Simulation summary

LaAuSn in P63/mmc / WC / formation energy -0.83 eV/atom
MoPt2Co in P4/mmm / TPSS (remark: doubtful: it includes the strain energy of another functional's geometry) / formation energy -0.19 eV/atom
MoOBr₂Cl₂ in P1 / vdW-DF3-opt2 / energy of mixing from MoOCl4 and MoOBr4 in the I4 structure -0.567 meV/atom
indium gallium aluminum antimonide (In₂GaAlSb₄) in P3m1 / DFT-LDA / density of states within about 0.2 eV of the Fermi level 0.034 states/eV per atom
AgGaCl4 in I-4 / MACE-MPA-0 (machine-learned potential) / lowest optical phonon at the zone centre (negative if imaginary) 30.00 cm⁻¹
TiIrGe in P-6m2, +1.5% uniaxial strain along [0001] / r2SCAN meta-GGA / volume 15.1 Å³/atom
intermetallic WAgNi₄ in F4̄3m / DFT (PBEsol) / Drude plasma energy (mean over directions) 3.169 eV / resistivity times mean free path, ρλ (mean over directions) 10.24 10⁻¹⁶ Ω m² / Poisson's ratio (Hill average) 0.311 / longitudinal speed of sound in a polycrystal 5.622 km/s / transverse speed of sound in a polycrystal 2.946 km/s / elastic Debye temperature 429.0 K
In₃AsSb₂ in P3m1 / PET-MAD-S 1.6 (machine-learned potential) / volume 32.7 Å³/atom
hafnium indium nitride (Hf₂InN) in P6₃/mmc / AM05 / density of states within about 0.2 eV of the Fermi level 0.354 states/eV per atom
lithium uranium oxide (Li₃UO₄) in I4/mmm / HSE06 hybrid DFT / largest spin moment on one atom 1.075 μB
K3LuNb2O8 in P-3m1 / AM05 / theoretical band gap 4.29 eV
Sr₂CAs₂ClBr in Cm / DFT (PBEsol) (remark: doubtful) / mean electronic relative permittivity 5.970 / long-wavelength refractive index (mean over directions) 2.443
Sc3Pd2Ni in P4/mmm, -2% uniaxial strain along [110] / r2SCAN meta-GGA / mean transverse strain 0.678 %
Pt2CuGa in P4/mmm, on the lattice of Pt2CuAl / r2SCAN meta-GGA / theoretical band gap 0.00 eV
Rb₂MgSiO₄ in I4̄2m / DFT (PBEsol) / lowest optical phonon at the zone centre (negative if imaginary) -51.01 cm⁻¹ / mean electronic relative permittivity 2.953 / long-wavelength refractive index (mean over directions) 1.718 / birefringence (extraordinary less ordinary index) 0.048
Ti₂Ir₂NiCuAl₂ in P4̄m2 / optB86b-vdW / volume 13.8 Å³/atom